## substrate-free ZrO2 film with a thickness of 8 cation layers, cut parallel to the (001) plane of the polar Pca21 crystal, polar c axis, 2 O replaced by 2 F apiece on each surface per 27 Å² cell, faces labeled by the as-cut polarization
r²SCAN+rVV10 results
remark: not checked against measurements; the film left that phase as it relaxed, and what it became depends on the search
cation layer 1 effective coordination number (layers numbered from the +P face): 6.9
cation layer 2 effective coordination number (layers numbered from the +P face): 6.7
cation layer 3 effective coordination number (layers numbered from the +P face): 6.7
cation layer 4 effective coordination number (layers numbered from the +P face): 6.7
cation layer 5 effective coordination number (layers numbered from the +P face): 6.7
cation layer 6 effective coordination number (layers numbered from the +P face): 6.7

## vacuum-separated HfO2 (001) slab containing 6 cation planes and constructed from the tetragonal structure (space group P42/nmc), top and bottom surfaces each with 4 H2O added per 25 Å², Miller indices of the 3.6 × 3.6 × 5.2 Å cell
r²SCAN+rVV10 results
remark: not checked against measurements; the film left that phase as it relaxed, and what it became depends on the search; some molecules are loosely bound and turn easily; sensitive to the arrangement of H
effective CN in cation plane 1, counted from the surface of higher vacuum energy: 6.8
effective CN in cation plane 2, counted from the surface of higher vacuum energy: 6.8
effective CN in cation plane 3, counted from the surface of higher vacuum energy: 6.8
effective CN in cation plane 4, counted from the surface of higher vacuum energy: 6.8
effective CN in cation plane 5, counted from the surface of higher vacuum energy: 6.8
effective CN in cation plane 6, counted from the surface of higher vacuum energy: 6.8

## vacuum-separated Hf0.5Zr0.5O2 (112) slab containing 16 cation planes and constructed from the tetragonal structure (space group P42/nmc), indices based on a 3.6 × 3.6 × 5.2 Å unit cell, layered Hf/Zr ordering, bare surfaces
r²SCAN+rVV10 results
remark: not checked against measurements; it may have no barrier to the lower form; only metastable
ECN of cation layer 1 from each surface, averaged over the two sides: 5.2
ECN of cation layer 2 from each surface, averaged over the two sides: 5.9
ECN of cation layer 3 from each surface, averaged over the two sides: 6.6
ECN of cation layer 4 from each surface, averaged over the two sides: 6.3
ECN of cation layer 5 from each surface, averaged over the two sides: 6.7
ECN of cation layer 6 from each surface, averaged over the two sides: 6.6